Computed values

## Σ41 (540)[001] symmetric tilt grain boundary in fcc Ir
r2SCAN results
d_min(Ir-Ir): 2.39 angstrom